Calculated properties

formula, space group, case, method, remark, result
the reaction CCHC* → CHC* + C* on Ir(211) precovered with 5.5 O per nm², -, 1.09 nm² cell, harmonic transition-state theory on r²SCAN+rVV10//rev-vdW-DF2, the same calculation in rev-vdW-DF2 missed its lab check on clean surfaces' barriers, "decadic logarithm of the forward rate coefficient in s⁻¹ at 200 °C -1.9; decadic logarithm of the forward rate coefficient in s⁻¹ at 300 °C 0.7; decadic logarithm of the forward rate coefficient in s⁻¹ at 400 °C 2.5; common logarithm of the rate constant of the back reaction in s⁻¹ per site, at 300 °C and unit coverages -5.7"
pristine monoclinic HfO2(-111), -, "surface O atom (bonded to 3 Hf, and to Si of the adsorbate; 0.5 Å below the adsorbate-free surface's top heavy atom) beside intact adsorbed Si(OEt)4, θ = 0.76 nm⁻²", r²SCAN on r²SCAN+rVV10 geometries, -, "Q_Bader of O (ground state) -1.47 e; O Bader charge (core-hole state, incl. hole charge) -0.88 e"
gaseous NbBr3, -, name: niobium tribromide, binary-encounter-Bethe (BEB) theory on G0W0 levels//ωB97X-D3(BJ), not checked against measurements, electron-impact TICS at 70 eV 17.8 Å²; electron-impact TICS at 100 eV 16.7 Å²; electron-impact TICS at 200 eV 12.5 Å²; electron-impact TICS at 500 eV 7.05 Å²; electron-impact TICS at 1000 eV 4.20 Å²
the Σ3 (111)[1-10] symmetric tilt grain boundary in fluorite NiSi2, -, "pulled along its normal at 0 K with the lateral lattice held, 30-site bicrystal 3.8 Å across at its narrowest with boundaries 16 Å apart", RPBE, not checked against measurements, relative ideal tensile strength change compared with the pristine crystal tensioned along the same axis in its primitive cell -53.1 %
"initially bare rutile TiO2(110), after replacing 3.5 O per nm² by S", -, 1.15 nm^2 surface supercell, r²SCAN+rVV10, sensitive to the slab's thickness, "mean Bader charge before modification of surface Ti bonded to 1 S of the added atoms 2.33 e; mean QTAIM (Bader) atomic charge of surface Ti in the modified surface, 1 added S attached 2.25 e; mean interatomic distance, prior to modification, along the Ti–O back bonds that stay intact, for surface Ti binding 1 added S 1.965 Å; avg. Ti-O back bond length, modified surface, intact bonds, surface Ti with 1 added S 1.934 Å"
CdS (cadmium sulfide), P6_3mc, "B4 structure, tensile axis ∥ [10-10], uniaxial stress state", DFT-r2SCAN, -, volume strain εV in tension at ε = 1% 0.3 %; volume strain εV in tension at ε = 2.5% 0.6 %; volume strain εV in tension at ε = 5% 1.2 %; volume strain εV in tension at ε = 7.5% 1.7 %; volume strain εV in tension at ε = 10% 2.2 %; volume strain εV in tension at ε = 12.5% 2.6 %
N vacancy close to the SiO2/Al0.25Ga0.75N interface for the two polar orientations of Al0.25Ga0.75N, -, "0.7 Å into the Al0.25Ga0.75N from interface 2, the N face, (000-1), of Al0.25Ga0.75N against SiO2, at a site bonded to 1 Al + 2 Ga + 1 Si", DFT-HSE06, one site in one model; shallow levels aren't counted; the defect moves or rebonds away from this site; includes a wider rearrangement of the stack, equilibrium charge state with EF = E_VBM of Al0.25Ga0.75N 3 e; stable charge state for the Fermi level at the Al0.25Ga0.75N conduction band minimum 0.00 e
Zn_Ti defect 0.2 Å beneath the Si/Ti-terminated (0001) surface of Ti5Si3, -, -, BEEF-vdW on rescaled rev-vdW-DF2 geometries, the same calculation in rev-vdW-DF2 missed its lab check on pure metals, substitution energy of Zn for Ti relative to bulk Zn and bulk Ti 0.44 eV; energy change on moving the impurity to this site from an equivalent site 5.1 Å below the surface -1.31 eV
reactant complex of the gas-phase abstraction Ir(EtCp)(CO)2 + OH → Ir(cyclo[C(CH2CH2)CHCHCHCH])(CO)2 + H2O, -, S = 1/2, ωB97X-D3(BJ), -, "ΔS(298 K, 1 bar) relative to separated reactants -132.9 J/(mol K); d(Ir–O) of the additional bond between the reactants 2.36 Å; Mayer bond order for the additional inter-reactant Ir-O bond 0.48; sum of Hirshfeld charges on the atoms of the first reactant 0.31 e; net unpaired spin population on the atoms from the first reactant 0.59"
the aqueous cleavage of the Y-O bond of Y(OH)2(H2O)-OY(OH)2(H2O) (a cluster model of Y2O3) by F⁻, -, "3 further explicit waters, etchant at 1 mol/L, a path on which the metal first binds the new group", PBE0-D3(BJ)/SMD//B3LYP-D4, "this method missed its lab check; includes the metal's uptake of water; the metal may hold too few waters; forms with a further bridge, which can be much lower, were left out", "ΔG_TS1 relative to the sum of the isolated reactants (Y–F bond making, T = 25 °C) -12.0 kJ mol⁻¹; Gibbs free energy change from the separated reactants to the product complex at 25 °C -32.4 kJ mol⁻¹"
amorphous GaZnO_x (Ga/Zn = 5/1), -, "Ga atom (bonded to 5 O at 1.91 to 1.98 Å), no defects, quench #7", HSE06 on r²SCAN geometries, such values missed their lab check; a learned potential made the glass, gallium-71 quadrupolar coupling C_Q 21.4 MHz
"Au at the Cu/TaN coincidence phase boundary, (111) plane of Cu against the N-terminated (0001) plane of WC-type TaN", -, "0.66 nm² of interface per solute atom, surface cell ratio 4:3, relative rotation 30°, residual TaN strain -0.6% / -0.6%", DFT-r2SCAN, "this method missed its lab check; an idealized interface, with no sites tried inside the TaN; the fracture surfaces are metastable; the host has moments that may be an artifact", "Rice-Wang change in cleavage work per impurity atom (negative when embrittling), impurity left on the TaN side of the cleaved interface -0.05 eV; change in ideal work of separation per unit area on solute segregation, solute remaining on the TaN surface -0.01 J/m²"
formation of Zr(N(CH3)2)3(SiH3) and SiH3N(CH3)2 from Zr(N(CH3)2)4 and Si2H6 in the gas phase, -, -, r²SCAN-D4//ωB97X-D3(BJ), not checked against measurements, ΔrH(298 K) 35.6 kJ mol⁻¹
"amorphous Si2N2O with 1.7 × 10¹⁴ NH2/cm², 3.4 × 10¹⁴ OH/cm² and 3.4 × 10¹⁴ NH/cm²", -, "etch step (*NH)2(*O)Si(OH) + HF(g) + NH3(g) → (*NH)(*O)SiF(OH) + *NH2 + NH3(g) (HF breaking the Si-N back bond, with NH3 as the proton's relay), attack on the 1.73 Å bond of the Si with pre-reaction bonds to O (1.62, 1.66 Å) and N (1.70, 1.73 Å), in a cell of 1.18 nm²", rev-vdW-DF2//r²SCAN+rVV10, "r2SCAN+rVV10 missed its lab check on barriers; a higher saddle may lie on the way; a proton is already shared or passed in the adsorbed state; its edge-sharing tetrahedra may be unusually reactive; one patch of a glass that a learned potential made; one site of one small amorphous model; the surface is metastable, as it has a lower form", Ea (from the adsorbed state) 1.19 eV
amorphous GaZnO_x (Ga/Zn = 1/2), -, "interstitial H (charge 0; as H on metal; nearest metals Zn at 1.7 Å, Ga at 1.9 Å, Ga at 2.7 Å, Zn at 2.9 Å and Ga at 2.9 Å)", DFT-HSE06, not checked against measurements; a learned potential made the glass; the structure isn't a minimum in HSE06, "negative-U indicator E(q) − [E(q+1) + E(q−1)]/2, positive if this form is never stable, counting only the hydride at -1 2.26 eV"
amorphous oxide with a metal composition of In:Ga:Zn = 2:1:3, -, "H atom (neighbours In at 1.89 Å (which has 5 O), In at 2.08 Å (4 O); nearest O at 2.67 and 2.73 Å) at an O vacancy holding one H (charge +1; as H on metal; the missing O was bonded to 3 In; nearest metals In at 2.1 Å, In at 2.2 Å, In at 2.6 Å, Ga at 2.7 Å and Ga at 3.2 Å)", DFT-r2SCAN, "such values missed their lab check, which had only other elements; a learned potential made the glass", ²H NMR quadrupolar coupling parameter C_Q 0.047 MHz; asymmetry parameter η of the electric field gradient tensor 0.23